Task: estimate the r2SCAN result for Fe interstitial in a-Si3N4 (charge state +3, averaged over the lowest-energy site in each cell) (remark: a learned potential made the glass; charge or spin leaves the guest in some cells; the guest binds to a flaw of the glass in some cells).
Answer: Bader charge on the Fe atom 1.52 e and total spin magnetic moment 4.5 Bohr magnetons

Task: estimate the r2SCAN result for interstitial iron (Fe_i) diffusion in niobium disilicide [P6_222, No. 180].
Answer: QTAIM charge of Fe in the ground-state configuration -1.46 e, magnetic moment of Fe in the lowest-energy state 1.14 Bohr magnetons, ΔV_rel (ground state) 13.7 Å3, nearest iron-silicon separation in the lowest-energy state 2.12 Å and nearest iron-niobium separation in the lowest-energy state 2.67 Å

Q: What does r2SCAN give for interstitial iron (Fe_i) diffusion in tantalum heminitride [P-31m, No. 162]?
A: The QTAIM charge of Fe in the ground-state configuration is -1.14 e, the magnetic moment of Fe in the lowest-energy state is 0 Bohr magnetons, the ΔV_rel (ground state) is 11.2 Å3, the nearest iron-tantalum separation in the lowest-energy state is 2.29 Å and the nearest iron-nitrogen separation in the lowest-energy state is 2.56 Å.

Q: What does r2SCAN give for interstitial iron (Fe_i) diffusion in Ti2CN [I4_1/amd, No. 141] (alloy with an ordered atomic arrangement)?
A: The QTAIM charge of Fe in the ground-state configuration is 0.49 e, the magnetic moment of Fe in the lowest-energy state is 1.50 Bohr magnetons, the ΔV_rel (ground state) is 17.3 Å3, the nearest iron-carbon separation in the lowest-energy state is 1.91 Å, the nearest iron-nitrogen separation in the lowest-energy state is 1.91 Å and the nearest iron-titanium separation in the lowest-energy state is 2.17 Å.